Computed values

Within DFT-PBEsol, PbSc2ZrO6 (R32) (at 12 GPa) is found to have a relative change in volume ΔV/V0 of -7.074 %.
Ga4As3Bi (Pmm2) (-0.75% biaxial strain in the (001) plane) was studied in DFT-r2SCAN, where its a equals 4.089 angstrom, its b-axis length equals 8.198 angstrom, its unit-cell edge length c equals 5.873 angstrom, its density ρ equals 6.010 g cm⁻³, its mean nearest-neighbour (NN) spacing equals 2.485 angstrom and its shortest As–neighbor distance in the first coordination shell equals 2.440 angstrom.